| formula | method | remark | result |
|---|---|---|---|
| Pm-3m ScAl3(110) on P21/c SrBiO3(010) | r2SCAN+rVV10 | this method failed a lab check: work of separation | work of separation W<sub>sep</sub> 3.87 J/m^2 |
| PbTe (100) [Fm-3m] grown on NaHF<sub>2</sub> (01-12) [R-3m] | r2SCAN+rVV10 | - | work of separation W<sub>sep</sub> 0.225 J/m^2; shortest interatomic distance across the interface 2.84 angstrom; interface dipole 0.106 eV |
| Pd (100) [Fm-3m] grown on CaSe (100) [Fm-3m] | r2SCAN+rVV10 | this method failed a lab check: work of separation | work of separation W<sub>sep</sub> 1.61 J/m^2 |
| P4/mmm MnIr(112) on Pnma GdGaO3(100) | r2SCAN+rVV10 | this method failed a lab check: work of separation | work of separation W<sub>sep</sub> 2.16 J/m^2 |
| CdO (100) [Fm-3m] grown on Cu<sub>2</sub>ZnSnS<sub>4</sub> (001) [I-4] | r2SCAN+rVV10 | - | work of separation W<sub>sep</sub> 1.02 J/m^2; shortest interatomic distance across the interface 1.91 angstrom; interface dipole -0.539 eV |
| TbAs (100) [Fm-3m] grown on Ti<sub>2</sub>O (10-10) [P-3m1] | r2SCAN+rVV10 | - | work of separation W<sub>sep</sub> 2.55 J/m^2; shortest interatomic distance across the interface 2.62 angstrom; junction contact potential 0.222 eV |
| Au (111) [Fm-3m] grown on Ba<sub>2</sub>ZrO<sub>4</sub> (001) [I4/mmm], lattice match 2 | r2SCAN+rVV10 | this method failed a lab check: work of separation | work of separation W<sub>sep</sub> 0.745 J/m^2 |
| Ag<sub>4</sub>SiO<sub>4</sub> (111) [P4<sub>2</sub>/n] grown on CaCN<sub>2</sub> (01-12) [R-3m] | r2SCAN+rVV10 | - | work of separation W<sub>sep</sub> 0.888 J/m^2; shortest interatomic distance across the interface 2.10 angstrom; interface dipole 0.650 eV |
| BaNbO<sub>3</sub> (100) [Pm-3m] grown on PbS (100) [Fm-3m] | r2SCAN+rVV10 | this method failed a lab check: work of separation | work of separation W<sub>sep</sub> 1.50 J/m^2 |
| LaSF (001) [P4/nmm] grown on BaTiO<sub>3</sub> (100) [P4mm] | r2SCAN+rVV10 | - | work of separation W<sub>sep</sub> 1.05 J/m^2; shortest interatomic distance across the interface 2.53 angstrom; interface dipole -0.161 eV |
| CaMg<sub>2</sub>As<sub>2</sub> (10-11) [P-3m1] grown on InP (100) [F-43m] | r2SCAN+rVV10 | - | work of separation W<sub>sep</sub> 0.846 J/m^2; shortest interatomic distance across the interface 2.56 angstrom; interface dipole -0.858 eV |
| NbB<sub>2</sub> (10-11) [P6/mmm] grown on Cu<sub>6</sub>Sn<sub>5</sub> (001) [C2/c] | r2SCAN+rVV10 | - | work of separation W<sub>sep</sub> 2.17 J/m^2; shortest interatomic distance across the interface 2.06 angstrom; junction contact potential -0.0648 eV |